Crystal & Case & Method & Remark & Result \\
\hline
type-A NiSi2(111)/Si(111) contact with Pt dopant on the interfacial Ni site & 1.95×10¹⁴ atoms/cm² & DFT (r2SCAN) & an idealized interface; this method failed its lab check & n-type Schottky barrier Φ_Bn 0.51 eV; Schottky barrier height to p-type material, φ_Bp 0.27 eV \\
amorphous La0.8Ga0.2O1.5 on 4H-SiC & - & dielectric-dependent PBE0 & a learned potential made the glass & calculated band gap of the dielectric 5.170 eV \\